Computed values

r2SCAN meta-GGA gives an In atom (bonded to 5 O; to 6 O without the defect; 3.93 Å from the defect) at an O vacancy holding two H (charge 0; as two H on metals; the missing O was bonded to 1 In, 1 Ga and 1 Zn; nearest metals Zn at 2.1 Å, In at 2.1 Å, Zn at 2.7 Å, Ga at 3.0 Å and Ga at 3.1 Å) in amorphous InGaZnO4 (cooled at 3 K/ps) (remark: such values missed their lab check, which had only other elements; a learned potential made the glass; the sign means little, as η is near 1) an indium-115 quadrupolar coupling C_Q of -299 MHz and a quadrupolar asymmetry parameter η$_Q$ of 0.92. HSE06 on r2SCAN geometries gives an In atom (bonded to 5 O; to 6 O without the defect; 2.51 Å from the defect) at an O vacancy (charge +2; the missing O was bonded to 3 In and 1 Ga; nearest metals Ga at 2.1 Å, In at 2.5 Å, In at 2.5 Å, In at 2.6 Å and Zn at 2.8 Å) in amorphous In-Ga-Zn oxide (In:Ga:Zn = 4:1:1) (remark: such values missed their lab check, which had only other elements; a learned potential made the glass) an indium-115 quadrupolar coupling C_Q of 195 MHz. r2SCAN meta-GGA gives an In atom (bonded to 5 O; 3.09 Å from the defect) at interstitial H (charge +1; as a hydroxyl; nearest metals Zn at 2.4 Å, Zn at 2.6 Å, Zn at 2.6 Å, Zn at 2.6 Å and Zn at 2.7 Å) in indium zinc oxide (amorphous, 1 In per 2 Zn) (remark: such values missed their lab check, which had only other elements; a learned potential made the glass; the structure isn't a minimum in HSE06) an indium-115 quadrupolar coupling C_Q of 166 MHz and a quadrupolar asymmetry parameter η$_Q$ of 0.87. HSE06 on r2SCAN geometries predicts that an In atom (bonded to 4 O; to 5 O without the defect; 2.84 Å from the defect) at an O vacancy holding one H (charge +1; as H on metal; the missing O was bonded to 1 In, 1 Ga and 2 Zn; nearest metals Ga at 1.9 Å, Zn at 2.0 Å, Zn at 2.4 Å, In at 2.8 Å and Zn at 3.6 Å) in amorphous In-Ga-Zn-O (In:Ga:Zn = 1:3:6) (remark: such values missed their lab check, which had only other elements; a learned potential made the glass) has an indium-115 quadrupolar coupling C_Q of 301 MHz.